Simulation summary

| Compound | Space group | Case | Theory | Remark | Result |
|---|---|---|---|---|---|
| Cu | Fm-3m | free-standing 0.45 nm diameter [100] nanowire, 5 atoms per repeat | PBEsol on rescaled r²SCAN geometries | not checked against measurements | energy ΔE above the bulk crystalline phase (T = 0 K) 1.356 eV atom⁻¹; excess energy per unit nominal surface area at 0 K 2.16 J/m² |
| TaP | I4$_{1}$md, No. 109 | freestanding 0.78-nm-diameter nanowire oriented along the [100] direction, wire stoichiometry Ta$_{5}$P$_{5}$, 10 atoms in the 1D unit cell | r2SCAN meta-GGA | not checked against measurements | energy ΔE above the bulk crystalline phase (T = 0 K) 1.093 eV atom⁻¹; excess energy per unit nominal surface area at 0 K 2.16 J/m² |
| Al | Fm-3m | free-standing 0.69 nm thick (111) film, 3 atomic layers | r2SCAN meta-GGA | not checked against measurements | energy ΔE above the bulk crystalline phase (T = 0 K) 0.256 eV atom⁻¹; excess energy per unit nominal surface area at 0 K 0.89 J/m² |
| Rh | Fm$\bar{3}$m, No. 225 | self-supporting film (orientation (110), thickness 0.67 nm), 5 monolayers | r2SCAN meta-GGA | not checked against measurements; magnetic here, unlike the bulk, perhaps spuriously | energy ΔE above the bulk crystalline phase (T = 0 K) 0.650 eV atom⁻¹; excess energy per unit nominal surface area at 0 K 2.54 J/m² |
| WSi$_{2}$ | I4/mmm, No. 139 | freestanding 0.82-nm-diameter nanowire oriented along the [110] direction, wire stoichiometry W$_{6}$Si$_{12}$, 18 atoms in the 1D unit cell | RPBE on rescaled r²SCAN geometries | not checked against measurements; partly reconstructed from the ideal cut | energy ΔE above the bulk crystalline phase (T = 0 K) 0.770 eV atom⁻¹; excess energy per unit nominal surface area at 0 K 1.85 J/m² |
| CuAl$_{2}$ | I4/mcm, No. 140 | freestanding 0.49-nm-diameter nanowire oriented along the [110] direction, wire stoichiometry Al$_{7}$Cu$_{4}$, 11 atoms in the 1D unit cell | r2SCAN meta-GGA | not checked against measurements; partly reconstructed from the ideal cut | energy per atom relative to the bulk crystal at 0 K (excess atoms referenced to Cu metal) 1.179 eV atom⁻¹; excess energy per unit nominal surface area at 0 K with metallic copper as the reference for surplus atoms 1.60 J/m² |
| Os | P63/mmc | free-standing 1.16 nm diameter [10-10] nanowire, 36 atoms per repeat | RPBE on rescaled r²SCAN geometries | not checked against measurements | energy ΔE above the bulk crystalline phase (T = 0 K) 1.078 eV atom⁻¹; excess energy per unit nominal surface area at 0 K 3.52 J/m² |
| TiSi2 | Fddd | free-standing 0.81 nm diameter [010] nanowire, with a the shortest axis and c the longest, 30 atoms per repeat, as Ti10Si20 | r2SCAN meta-GGA | not checked against measurements; partly reconstructed from the ideal cut; magnetic here, unlike the bulk, perhaps spuriously | energy ΔE above the bulk crystalline phase (T = 0 K) 0.822 eV atom⁻¹; excess energy per unit nominal surface area at 0 K 1.90 J/m² |
| Ag | Fm$\bar{3}$m, No. 225 | self-supporting film (orientation (100), thickness 3.08 nm), 15 monolayers | PBEsol on rescaled r²SCAN geometries | not checked against measurements | energy ΔE above the bulk crystalline phase (T = 0 K) 0.075 eV atom⁻¹; excess energy per unit nominal surface area at 0 K 1.10 J/m² |
| IrAl | Pm$\bar{3}$m, No. 221 | self-supporting film (orientation (100), thickness 1.05 nm), atomic layers: 7, termination: Al on both faces | RPBE on rescaled r²SCAN geometries | not checked against measurements | energy per atom relative to the bulk crystal at 0 K (excess atoms referenced to Al metal) 0.243 eV atom⁻¹; excess energy per unit nominal surface area at 0 K with metallic aluminum as the reference for surplus atoms 1.49 J/m² |
| Au | Fm-3m | free-standing 1.52 nm diameter [110] nanowire, 30 atoms per repeat | r2SCAN meta-GGA | not checked against measurements | energy ΔE above the bulk crystalline phase (T = 0 K) 0.291 eV atom⁻¹; excess energy per unit nominal surface area at 0 K 1.01 J/m² |
| NiSi2 | Fm-3m | free-standing 0.31 nm thick (111) film, 3 atomic layers, both faces Si-terminated and cut 0.78 Å above the next Ni layer | RPBE on rescaled r²SCAN geometries | not checked against measurements | energy ΔE above the bulk crystalline phase (T = 0 K) 0.501 eV atom⁻¹; excess energy per unit nominal surface area at 0 K 0.93 J/m² |